Simulation summary

[transition-state theory on ωB97M-V//r2SCAN+rVV10] Si(100)-2×1 fully covered by H–Si–Si–OH dimers with the same orientation along the row, tetrakis(ethylmethylamido)hafnium adsorbed, 1.18 nm² cell (remark: not checked against measurements; crowded by its periodic images): Arrhenius E_a for molecular desorption at 250 °C = 1.26 eV, decadic logarithm of the molecular desorption rate constant in s⁻¹ at 150 °C = 7.1, decadic logarithm of the molecular desorption rate constant in s⁻¹ at 250 °C = 10.0, decadic logarithm of the molecular desorption rate constant in s⁻¹ at 350 °C = 11.9
[transition-state theory on rev-vdW-DF2//r2SCAN+rVV10] pristine (100) surface of TiN, RuO4 adsorbed on a full inhibitor layer of butanoic acid (bound by nPrCOOH → C4H7O2* + ½ H2; 5.6 per nm²), 1.78 nm² cell (remark: not checked against measurements; each molecule is taken to wait as the bound ion; its electronic state is in doubt; the adsorbed precursor is ionized, so this holds only at about one per cell; with estimated vibrations): Arrhenius E_a for molecular desorption at 250 °C = 0.87 eV, decadic logarithm of the molecular desorption rate constant in s⁻¹ at 150 °C = 5.0, decadic logarithm of the molecular desorption rate constant in s⁻¹ at 250 °C = 7.0, decadic logarithm of the molecular desorption rate constant in s⁻¹ at 350 °C = 8.4
[transition-state theory on r2SCAN+rVV10] alpha-cristobalite SiO2(101) with 4.9 surface hydroxyls per nm² present as single silanols, methoxo(methyl)bis(methylcyclopentadienyl)hafnium adsorbed, 1.63 nm² cell (remark: not checked against measurements): Arrhenius E_a for molecular desorption at 250 °C = 1.03 eV, log10 of the desorption prefactor of the molecularly adsorbed species in s⁻¹ at 250 °C = 19.5, decadic logarithm of the molecular desorption rate constant in s⁻¹ at 150 °C = 7.3, decadic logarithm of the molecular desorption rate constant in s⁻¹ at 250 °C = 9.6, decadic logarithm of the molecular desorption rate constant in s⁻¹ at 350 °C = 11.2, decadic logarithm of the molecular desorption rate constant in s⁻¹ at 450 °C = 12.3
[transition-state theory on r2SCAN+rVV10] W(110) (clean surface), Mo(CO)6 adsorbed on a full inhibitor layer of (dimethylamino)dimethyl(octyl)silane (bound by SiMe2(nOct)(NMe2) → SiC11H26N* + CH3*; 1.3 per nm²), 1.48 nm² cell (remark: not checked against measurements; it binds more strongly between the inhibitors; with estimated vibrations): Arrhenius E_a for molecular desorption at 250 °C = 0.56 eV, log10 of the desorption prefactor of the molecularly adsorbed species in s⁻¹ at 250 °C = 16.4, decadic logarithm of the molecular desorption rate constant in s⁻¹ at 150 °C = 9.8, decadic logarithm of the molecular desorption rate constant in s⁻¹ at 250 °C = 11.1, decadic logarithm of the molecular desorption rate constant in s⁻¹ at 350 °C = 11.9
[transition-state theory on HSE06-D3(BJ)//r2SCAN+rVV10] amorphous HfO2 with 6.7 OH/nm², HfCl4 adsorbed on a full inhibitor layer of HCOOH (bound by HCOOH + OH* → CHO2* + H2O; 6.7 per nm²), 1.19 nm² cell (remark: not checked against measurements; one patch of a glass that a learned potential made; with estimated vibrations): Arrhenius E_a for molecular desorption at 250 °C = 1.23 eV, decadic logarithm of the molecular desorption rate constant in s⁻¹ at 150 °C = 4.0, decadic logarithm of the molecular desorption rate constant in s⁻¹ at 250 °C = 6.8, decadic logarithm of the molecular desorption rate constant in s⁻¹ at 350 °C = 8.7
[transition-state theory on r2SCAN+rVV10] Mo(110) (clean surface), dimethylbis(methylcyclopentadienyl)hafnium adsorbed, 1.12 nm² cell (remark: the adsorbed molecule has a nearly broken bond): Arrhenius E_a for molecular desorption at 250 °C = 2.64 eV, log10 of the desorption prefactor of the molecularly adsorbed species in s⁻¹ at 250 °C = 20.0, decadic logarithm of the molecular desorption rate constant in s⁻¹ at 150 °C = -11.4, decadic logarithm of the molecular desorption rate constant in s⁻¹ at 250 °C = -5.4, decadic logarithm of the molecular desorption rate constant in s⁻¹ at 350 °C = -1.3, decadic logarithm of the molecular desorption rate constant in s⁻¹ at 450 °C = 1.6
[transition-state theory on r2SCAN+rVV10] Cu(111) (clean surface), MoO2Cl2 adsorbed on a full inhibitor layer of acetic acid (bound by AcOH → C2H3O2* + ½ H2; 6.7 per nm²), less one molecule per cell,, 1.48 nm² cell (remark: not checked against measurements; a small barrier may precede the bound state; the inhibitors move aside, over an unknown barrier; with estimated vibrations): Arrhenius E_a for molecular desorption at 400 °C = 1.72 eV, log10 of the desorption prefactor of the molecularly adsorbed species in s⁻¹ at 400 °C = 17.4, decadic logarithm of the molecular desorption rate constant in s⁻¹ at 250 °C = 0.9, decadic logarithm of the molecular desorption rate constant in s⁻¹ at 400 °C = 4.6, decadic logarithm of the molecular desorption rate constant in s⁻¹ at 550 °C = 6.9
[transition-state theory on optB88-vdW//r2SCAN+rVV10] β-Si3N4(0001) with mixed OH/NH termination (6.0 and 6.0 groups per nm², respectively), trimethoxy(propyl)silane adsorbed, 1.50 nm² cell (remark: not checked against measurements; the slab has a lower form): Arrhenius E_a for molecular desorption at 250 °C = 1.12 eV, decadic logarithm of the molecular desorption rate constant in s⁻¹ at 150 °C = 6.1, decadic logarithm of the molecular desorption rate constant in s⁻¹ at 250 °C = 8.7, decadic logarithm of the molecular desorption rate constant in s⁻¹ at 350 °C = 10.4, decadic logarithm of the molecular desorption rate constant in s⁻¹ at 450 °C = 11.6
[transition-state theory on r2SCAN+rVV10] bare Ru(0001), HfCl4 adsorbed on a full inhibitor layer of 1,2-ethanedithiol (bound by ethanedithiol → C2H5S2* + ½ H2; 3.2 per nm²), less one molecule per cell,, 1.57 nm² cell (remark: not checked against measurements; with estimated vibrations): Arrhenius E_a for molecular desorption at 250 °C = 2.83 eV, log10 of the desorption prefactor of the molecularly adsorbed species in s⁻¹ at 250 °C = 17.6, decadic logarithm of the molecular desorption rate constant in s⁻¹ at 150 °C = -16.2, decadic logarithm of the molecular desorption rate constant in s⁻¹ at 250 °C = -9.7, decadic logarithm of the molecular desorption rate constant in s⁻¹ at 350 °C = -5.3
[transition-state theory on ωB97M-V//r2SCAN+rVV10] amorphous Al2O3 with 7.2 OH/nm², Mo(CO)6 adsorbed on a full inhibitor layer of octylphosphonic acid (bound by OctPO3H2 → OctPO3H2*; 4.5 per nm²), less one molecule per cell,, 1.11 nm² cell (remark: not checked against measurements; one patch of a glass that a learned potential made; the reference layer relaxed to a lower form; the slab has a lower form; with estimated vibrations): Arrhenius E_a for molecular desorption at 250 °C = 0.57 eV, decadic logarithm of the molecular desorption rate constant in s⁻¹ at 150 °C = 9.6, decadic logarithm of the molecular desorption rate constant in s⁻¹ at 250 °C = 10.9, decadic logarithm of the molecular desorption rate constant in s⁻¹ at 350 °C = 11.8
[transition-state theory on r2SCAN+rVV10] w-CoO(0001) with a bridging OH density of 5.7 × 10¹⁴ cm⁻² (Co native oxide model), MoCl5 adsorbed on a full inhibitor layer of butylphosphonic acid (bound by BuPO3H2 → PC4H10O3* + H*; 2.8 per nm²), less one molecule per cell,, 1.40 nm² cell (remark: not checked against measurements; its electronic state is in doubt; with estimated vibrations): Arrhenius E_a for molecular desorption at 400 °C = 2.37 eV, log10 of the desorption prefactor of the molecularly adsorbed species in s⁻¹ at 400 °C = 17.7, decadic logarithm of the molecular desorption rate constant in s⁻¹ at 250 °C = -5.2, decadic logarithm of the molecular desorption rate constant in s⁻¹ at 400 °C = -0.1, decadic logarithm of the molecular desorption rate constant in s⁻¹ at 550 °C = 3.2